Crystal  Functional  Remark  Sample-to-sample spread (σ) of the diffusion activation energy Ea, q = +1, over 100–400 °C [eV]
H at an interstitial site in amorphous Ga-Zn oxide (Ga:Zn = 1:5 at. ratio)  DD-PBE0 + transition-state theory with r2SCAN prefactors  a learned potential made the glass; the activation energy is too high, to judge by measurements  0.22
interstitial H in amorphous In-Si oxide (In:Si = 5:1)  r2SCAN + transition-state theory  a learned potential made the glass; the activation energy is too high, to judge by measurements on In-Ga-Zn oxides  0.17